Zr2Fe3Os (P63/mmc); r2SCAN+rVV10; V/N 15 Å³/atom
Mg2Fe6Ni6As7 (P-6), double counting: fixed, bands: r2scan, kelvin: 600; r2SCAN+DMFT at 600 K with a fixed double counting, paramagnetic; Eg (DMFT, paramagnetic) 0.0 eV; maximum persistent local magnetic moment along one axis in the paramagnetic state (DMFT) 1.36 Bohr magnetons
BaMoSe4 (P4/nbm); r²SCAN; net spin moment 0.0 μB per atom
Mn2FeRuO6 (R-3); r2SCAN+U; G-modulus 69 GPa; tensile modulus 180 GPa
CaCuNiTe3 (P1); r²SCAN; V/N 24 Å³/atom
FePdSbO5 (Cc); r2SCAN+U+rVV10; calculated bandgap energy 1.0 eV
Cu4MgO3 (Ima2); r²SCAN; net spin moment 0.0 μB per atom
Cs3ZnInSn3 (P21/m); HSE; calculated Eg (direct) 0.85 eV; calculated E_gap with SO coupling 0.70 eV
MnAl2Sn (Pmmn); r²SCAN; E_form -0.1 eV per atom
InGaGe2Te (C2221); r2SCAN+rVV10; G-modulus 29 GPa; tensile modulus 74 GPa
Ag2GaBO4 (P21/c); r²SCAN; V/N 11 Å³/atom
CrMnAsF (P21/m); r2SCAN+rVV10; net spin moment 0.6 μB per atom
SbSiSe4 (P-1); r2SCAN+rVV10; V/N 28 Å³/atom
Ti4NiSi (P4/mcc); r²SCAN; net spin moment 0.0 μB per atom
NiSnTe3 (P3); r2SCAN+rVV10; theoretical density 6.83 g/cm3; energy above the convex hull of competing phases 31 meV atom⁻¹; cohesive energy of the solid 3.41 eV per atom; total density of states (TDOS) at EF 0.42 per eV per atom
V2Mn3Ge (P-3m1); r²SCAN; G-modulus 79 GPa; tensile modulus 193 GPa